{"formula": "gaseous Hf(vinyl)(NMe2)3", "case": "name: tris(dimethylamido)(vinyl)hafnium", "xc": "binary-encounter-Bethe (BEB) theory on Hartree-Fock orbitals with an ωB97M-V threshold", "remark": "not checked against measurements", "total EI cross section (50 eV) [Å²]": 30.9, "total EI cross section (70 eV) [Å²]": 32.8, "total EI cross section (100 eV) [Å²]": 32.0, "total EI cross section (200 eV) [Å²]": 25.4, "total EI cross section (500 eV) [Å²]": 14.9, "total EI cross section (1000 eV) [Å²]": 9.02}
{"formula": "gaseous Rh(SiH3)(CO)2", "case": "name: dicarbonyl(silyl)rhodium", "xc": "binary-encounter-Bethe (BEB) theory on G0W0 levels//ωB97X-D3(BJ)", "remark": "not checked against measurements", "total EI cross section (50 eV) [Å²]": 16.5, "total EI cross section (70 eV) [Å²]": 17.4, "total EI cross section (100 eV) [Å²]": 17.1, "total EI cross section (200 eV) [Å²]": 13.9, "total EI cross section (500 eV) [Å²]": 8.33, "total EI cross section (1000 eV) [Å²]": 5.10}
{"formula": "gaseous SiEt", "case": "name: ethylsilicon", "xc": "binary-encounter-Bethe (BEB) theory on G0W0 levels//ωB97X-D3(BJ)", "remark": "not checked against measurements", "total EI cross section (50 eV) [Å²]": 10.3, "total EI cross section (70 eV) [Å²]": 10.4, "total EI cross section (100 eV) [Å²]": 9.66, "total EI cross section (200 eV) [Å²]": 7.23, "total EI cross section (500 eV) [Å²]": 4.06, "total EI cross section (1000 eV) [Å²]": 2.42}
{"formula": "gaseous Si(NMe2)(OMe)2", "case": "name: (dimethylamido)dimethoxosilicon", "xc": "binary-encounter-Bethe (BEB) theory on G0W0 levels//ωB97X-D3(BJ)", "remark": "not checked against measurements", "total EI cross section (50 eV) [Å²]": 19.9, "total EI cross section (70 eV) [Å²]": 21.2, "total EI cross section (100 eV) [Å²]": 20.8, "total EI cross section (200 eV) [Å²]": 16.7, "total EI cross section (500 eV) [Å²]": 9.89, "total EI cross section (1000 eV) [Å²]": 6.01}
{"formula": "gaseous Si(NH2)(NMe2)2", "case": "name: amidobis(dimethylamido)silicon", "xc": "binary-encounter-Bethe (BEB) theory on G0W0 levels//ωB97X-D3(BJ)", "remark": "not checked against measurements", "total EI cross section (50 eV) [Å²]": 22.9, "total EI cross section (70 eV) [Å²]": 24.0, "total EI cross section (100 eV) [Å²]": 23.2, "total EI cross section (200 eV) [Å²]": 18.2, "total EI cross section (500 eV) [Å²]": 10.6, "total EI cross section (1000 eV) [Å²]": 6.37}
{"formula": "gaseous Ni(CO)(PMe3)", "case": "name: carbonyl(trimethylphosphine)nickel", "xc": "binary-encounter-Bethe (BEB) theory on G0W0 levels//ωB97X-D3(BJ)", "remark": "not checked against measurements", "total EI cross section (50 eV) [Å²]": 20.8, "total EI cross section (70 eV) [Å²]": 22.2, "total EI cross section (100 eV) [Å²]": 22.1, "total EI cross section (200 eV) [Å²]": 18.5, "total EI cross section (500 eV) [Å²]": 11.6, "total EI cross section (1000 eV) [Å²]": 7.29}
{"formula": "gaseous Pt(OH)(dmap)", "case": "name: (1-dimethylamino-2-propoxo)(hydroxo)platinum", "xc": "binary-encounter-Bethe (BEB) theory on G0W0 levels//ωB97X-D3(BJ)", "remark": "not checked against measurements", "total EI cross section (50 eV) [Å²]": 26.9, "total EI cross section (70 eV) [Å²]": 28.6, "total EI cross section (100 eV) [Å²]": 28.1, "total EI cross section (200 eV) [Å²]": 22.7, "total EI cross section (500 eV) [Å²]": 13.5, "total EI cross section (1000 eV) [Å²]": 8.25}
{"formula": "gaseous GeMe2(SiH3)", "case": "name: dimethyl(silyl)germanium", "xc": "binary-encounter-Bethe (BEB) theory on G0W0 levels//ωB97X-D3(BJ)", "remark": "not checked against measurements", "total EI cross section (50 eV) [Å²]": 15.3, "total EI cross section (70 eV) [Å²]": 15.4, "total EI cross section (100 eV) [Å²]": 14.4, "total EI cross section (200 eV) [Å²]": 10.7, "total EI cross section (500 eV) [Å²]": 5.97, "total EI cross section (1000 eV) [Å²]": 3.54}
{"formula": "gaseous Cr(C6H6)(CO)2", "case": "name: (benzene)dicarbonylchromium", "xc": "binary-encounter-Bethe (BEB) theory on G0W0 levels//ωB97X-D3(BJ)", "remark": "not checked against measurements; a ground state's spin is unsure", "total EI cross section (50 eV) [Å²]": 23.3, "total EI cross section (70 eV) [Å²]": 25.0, "total EI cross section (100 eV) [Å²]": 24.8, "total EI cross section (200 eV) [Å²]": 20.4, "total EI cross section (500 eV) [Å²]": 12.4, "total EI cross section (1000 eV) [Å²]": 7.61}